{"formula": "PtHfGe", "sg": "P63mc", "xc": "DFT-PBEsol", "lowest optical phonon at the zone centre (negative if imaginary) [cm⁻¹]": 73.17}
{"formula": "wurtzite indium arsenide", "sg": "P63mc", "case": "ε_[0001] = +1.6%, uniaxial", "xc": "GFN1-xTB (tight binding)", "lowest optical phonon at the zone centre (negative if imaginary) [cm⁻¹]": 16.86}
{"formula": "MoZrS4", "sg": "Pm", "case": "-1.5% (001) biaxial strain", "xc": "r2SCAN+D3(BJ)", "lowest optical phonon at the zone centre (negative if imaginary) [cm⁻¹]": 111.9}
{"formula": "BeMgC4", "sg": "Cmmm", "xc": "PET-MAD-S 1.6 (machine-learned potential)", "lowest optical phonon at the zone centre (negative if imaginary) [cm⁻¹]": -385.5}
{"formula": "L12 Ni3Mn", "case": "uniaxial ε_[001] = +2%, ε_⊥ = 0", "xc": "DFT-HSE06", "lowest optical phonon at the zone centre (negative if imaginary) [cm⁻¹]": 196.4}
{"formula": "Ga2TiIn", "sg": "P4/mmm", "xc": "PET-MAD-S 1.6 (machine-learned potential)", "lowest optical phonon at the zone centre (negative if imaginary) [cm⁻¹]": 108.1}
{"formula": "Au2VNb", "sg": "P4/mmm", "xc": "DFT-HSE06", "lowest optical phonon at the zone centre (negative if imaginary) [cm⁻¹]": 73.13}
{"formula": "alpha-beryllium iodide", "xc": "rev-vdW-DF2", "lowest optical phonon at the zone centre (negative if imaginary) [cm⁻¹]": 45.84, "mean lattice thermal conductivity at 300 K [W/(m K)]": 1.541, "mean lattice thermal conductivity at 300 K with a single isotope of each element [W/(m K)]": 1.541}
{"formula": "SrZnAsF", "sg": "P4/nmm", "xc": "DFT-PBEsol", "remark": "doubtful", "lowest optical phonon at the zone centre (negative if imaginary) [cm⁻¹]": 74.52}
{"formula": "AlZnPdRh", "sg": "P4mm", "case": "ε_[110] = -1.5%, uniaxial", "xc": "DFT-r2SCAN", "lowest optical phonon at the zone centre (negative if imaginary) [cm⁻¹]": 119.7}
{"formula": "ZnPdLaGe2", "sg": "I-4m2", "case": "+1% (110) biaxial strain", "xc": "DFT-PBEsol", "lowest optical phonon at the zone centre (negative if imaginary) [cm⁻¹]": 38.24}
{"formula": "AuAg2Hf", "sg": "I4/mmm", "case": "fixed TiAg2Au cell", "xc": "DFT-PBEsol", "lowest optical phonon at the zone centre (negative if imaginary) [cm⁻¹]": 120.6}